DFT results

With hybrid DFT (HSE06), we obtain for TiMnIrSn in F4̄3m, no. 216 a computed VBM–CBM gap of 0.00 eV.